Calculated properties

With r²SCAN shifted to the HSE06 gap, we obtain for VHfAgO5 (space group C2/c) a refractive index n for 589 nm light polarised nearly normal to the b–c plane of 2.10, a refractive index along the b axis at 589 nm of 2.16 and a principal index of refraction at λ = 589 nm with vibration direction 5° from c of 2.19.
Calculations on Ru2OF5 (space group P3121) with r²SCAN shifted to the HSE06 gap yield a RI at 589 nm (polarization ⊥ c) of 4.07 and a refractive index nc at 589 nm of 4.34.